1. tetragonal carbon diselenide (space group P42/mnm, #136): HLE16 (remark: doubtful) CBM effective mass 1.91 m_0
2. monoclinic C5FeO5 (space group C2/c, #15), at 1.5 GPa: r2SCAN+D3(BJ) CBM effective mass 3.56 m_0
3. BaAl2Hf2O8 (space group P-3), on the lattice of BaAl2Ti2O8: HSE06 CBM effective mass 0.50 m_0
4. Na2InBiCl6 (space group R3): LDA (VWN) CBM effective mass 1.56 m_0
5. Y3O4Br (space group P4/mmm): BLYP CBM effective mass 0.45 m_0
6. La2GeBr2 (space group P-3m1), +1.12% shear strain between [1-100] and [11-20]: r2SCAN+D3(BJ) (remark: doubtful) CBM effective mass 0.36 m_0
7. rhombohedral NiAg2Mn2O6 (space group R3, #146): r2SCAN CBM effective mass 1.17 m_0
8. trigonal Ba2SrZr2HfO9 (space group P-3m1, #164): SCAN CBM effective mass 0.51 m_0